Calculations on a (110)-oriented Ru<sub>2</sub>VMg surface (#123) (slab thickness = 4.2 Å) with HSE06 hybrid DFT yield a density of states within about 0.2 eV of the Fermi energy of 0.614 states/eV per atom.
Calculations on a (101)-oriented Nb<sub>4</sub>Ta<sub>5</sub>Zr surface (#123) (slab thickness = 9.7 Å) with r2SCAN+SOC yield a density of states within about 0.2 eV of the Fermi energy of 1.038 states/eV per atom.
With DFT (PBEsol), we obtain for the (110) surface of TiTaWRu (P4mm) (8.9 Å film) a density of states within about 0.2 eV of the Fermi energy of 0.875 states/eV per atom.
Calculations on a (10-10)-oriented Ga<sub>2</sub>AgPd<sub>2</sub>Sc surface (#164) (slab thickness = 7.6 Å) with DFT (PBEsol) yield a density of states within about 0.2 eV of the Fermi energy of 0.535 states/eV per atom.
With r2SCAN meta-GGA, we obtain for a (11-20)-oriented WTa<sub>2</sub>N<sub>3</sub> surface (#187) (slab thickness = 8.7 Å) a density of states within about 0.2 eV of the Fermi energy of 0.365 states/eV per atom.
Calculations on the (110) surface of Ti2WCu (P4/mmm) (6.7 Å film) with r2SCAN+SOC yield a density of states within about 0.2 eV of the Fermi energy of 1.010 states/eV per atom.
With DFT (PBEsol), we obtain for a (110)-oriented L21 InCu<sub>2</sub>Zr surface (slab thickness = 9.0 Å) a density of states within about 0.2 eV of the Fermi energy of 0.503 states/eV per atom.
Calculations on a (0001)-oriented AlAu surface (#193) (slab thickness = 9.5 Å) with vdW-DF2 yield a density of states within about 0.2 eV of the Fermi energy of 0.304 states/eV per atom.
With HSE06 hybrid DFT, we obtain for Co2AgCu2Al5 (Cm) a density of states within about 0.2 eV of the Fermi energy of 0.244 states/eV per atom.
Calculations on CoZnSn (Ama2) with TM yield a density of states within about 0.2 eV of the Fermi energy of 0.561 states/eV per atom.
With r2SCAN meta-GGA, we obtain for a (010)-oriented BiMoTi<sub>4</sub> surface (#12) (slab thickness = 5.1 Å) a density of states within about 0.2 eV of the Fermi energy of 1.073 states/eV per atom.
With AM05, we obtain for the (010) surface of Ta2Mo2C3 (C2/m) (7.7 Å film) a density of states within about 0.2 eV of the Fermi energy of 0.547 states/eV per atom.
Calculations on the (110) surface of La2PdGa (P4/mmm) (7.7 Å film) with DFT-LDA (remark: doubtful) yield a density of states within about 0.2 eV of the Fermi energy of 0.882 states/eV per atom.
With HSE06 hybrid DFT, we obtain for the (010) surface of CoGa2 (Fddd) (6.5 Å film) a density of states within about 0.2 eV of the Fermi energy of 0.506 states/eV per atom.
Calculations on HfScP<sub>2</sub> (#166) with HSE06 hybrid DFT yield a density of states within about 0.2 eV of the Fermi energy of 0.294 states/eV per atom and an average Fermi velocity of 8.040 10⁵ m/s.
With r2SCAN meta-GGA, we obtain for a (010)-oriented Ag<sub>3</sub>Au surface (#12) (slab thickness = 4.3 Å) a density of states within about 0.2 eV of the Fermi energy of 0.273 states/eV per atom.
With DFT-LDA, we obtain for a (110)-oriented BiNiIn surface (#216) (slab thickness = 6.7 Å) a density of states within about 0.2 eV of the Fermi energy of 0.648 states/eV per atom.
Calculations on Ru2AgCu3 (Amm2) with DFT-LDA yield a density of states within about 0.2 eV of the Fermi energy of 1.111 states/eV per atom.
With rVV10, we obtain for a 2D sheet of CuSn<sub>3</sub>O<sub>4</sub> (#38) (number of layers: 1) a density of states within about 0.2 eV of the Fermi energy of 0.104 states/eV per atom.
Calculations on the (110) surface of Hf2PdCu (P4/mmm) (9.2 Å film) with HISS yield a density of states within about 0.2 eV of the Fermi energy of 0.698 states/eV per atom.
Calculations on Nb<sub>4</sub>N<sub>5</sub> (#87) with HISS+SOC yield a density of states within about 0.2 eV of the Fermi energy of 0.144 states/eV per atom.
With HSE06 hybrid DFT, we obtain for AlAu<sub>6</sub>La<sub>2</sub> (#164) a density of states within about 0.2 eV of the Fermi energy of 0.360 states/eV per atom.
Calculations on MnSc<sub>6</sub>As<sub>2</sub> (#189) with HISS yield a density of states within about 0.2 eV of the Fermi energy of 0.411 states/eV per atom.
With r2SCAN+SOC, we obtain for a (11-20)-oriented IrBa surface (#194) (slab thickness = 5.3 Å) (remark: doubtful) a density of states within about 0.2 eV of the Fermi energy of 0.605 states/eV per atom.